First-principles data

Formula	Symmetry	Case	Functional	Result	measured
GaAsO4	P21/c	on the lattice of ScAsO4	hybrid DFT (HSE06)	theoretical direct band gap 1.796 eV	-
RbBeSb	P63/mmc	-	hybrid DFT (HSE06)	theoretical direct band gap 1.412 eV; polycrystalline shear modulus in the Voigt-Reuss-Hill approximation 23.65 GPa; E$_{Hill}$ 56.98 GPa; elastic stiffness constant C$_{11}$ 92.07 GPa; elastic stiffness constant C$_{12}$ 22.18 GPa; elastic stiffness constant C$_{13}$ 6.79 GPa	-
C$_{25}$H$_{23}$NS	C2	-	MGGAC	theoretical direct band gap 2.276 eV	-
Cd$_{2}$ZnS$_{2}$Te	P3m1	-0.75% uniaxial deformation along [1-100]	HSE12s	theoretical direct band gap 0.518 eV	-
B-type scandium oxide	C2/m	-	r²SCAN+D3(BJ)	theoretical direct band gap 4.331 eV	Sc2O3 (Ia-3): band gap = 6.0 eV (approximate)
Ba2CdN2	I4/mmm	-	optB88-vdW	theoretical direct band gap 0.488 eV	-
Sc$_{2}$Al$_{3}$BN$_{6}$	R3	ε$_{biax}$ = +3% in the (0001) plane, all other strains zero	SOGGA	theoretical direct band gap 3.062 eV	-
carbon dioxide	Pnma	at 1.5 gigapascals	DD-RSH-CAM	theoretical direct band gap 12.23 eV	-
H-type La2Si2O7	P-1	-1.6% uniaxial strain along [010]	DD-RSH-CAM	theoretical direct band gap 8.671 eV	-
NaClF	I4/mmm	under biaxial strain of -0.8% in the (110) plane	hybrid DFT (HSE06)	theoretical direct band gap 3.867 eV; E(ε) − E(0) 0.470 meV atom⁻¹; average in-plane normal stress (+ tensile, − compressive) -0.342 GPa	-
HfZrMo4O16	Pm	-	hybrid DFT (HSE06)	theoretical direct band gap 4.821 eV	-
C$_{2}$N$_{2}$S	Pbca	ε$_{biax}$ = +3% in the (100) plane, all other strains zero	DFT (LDA)	theoretical direct band gap 3.645 eV	-